Calculations on Mn_4 on clean Si(100)-p(2×2) with buckled dimers (lowest-energy structure found, unreacted with the surface) with rev-vdW-DF2 (remark: the same calculation in r2SCAN+rVV10 missed its lab check; includes a change of depth between the clusters; its magnetic state differs between methods; the flat form isn't level) yield a fragmentation energy into adsorbed clusters of 2 and 2 atoms of 0.63 eV.
Calculations on the AlI₂* + CuI* → AlI₃* + Cu* step on the (101) facet of θ-phase CuAl₂ with Al/Cu termination with RPBE//rev-vdW-DF2 (remark: a lower path, on which other bonds change too, may exist; only an estimate, as no saddle converged) yield an activation energy relative to the separately adsorbed reactants of 0.39 eV.
With r²SCAN, we obtain for La on Hf's site next to interstitial H in HfO2 (Pca21) (charge 0, C1 symmetry, atom: the defect's H, with 1 O, 2 Hf and 1 La as neighbours) an Einstein wavenumber ν̃_E in the stiffest direction with the remaining atoms held fixed of 3483 1/cm, a single-atom vibrational frequency along the axis of intermediate stiffness with all other atoms frozen of 927 1/cm and a ν̃_E (softest axis, all other atoms fixed) of 660 1/cm.
With r2SCAN+rVV10, we obtain for a polar Pca2_1 Hf₀.₅Zr₀.₅O₂(001) slab between the Ta faces of two TaN(111) electrodes shorted together (8 cation planes thick, ordered alloy, rock-salt TaN strained to fit the film, abrupt single-domain model, polarization counted from cubic fluorite, with 1/2 O added for each outermost cation at its top interface, polarized away from the top interface, planes counted from the interface that the polarization points away from) (remark: not checked against measurements; an electrode reconstructed) an out-of-plane polar shift between the cation and anion sublattices at cation layer 7 of 0.34 angstrom.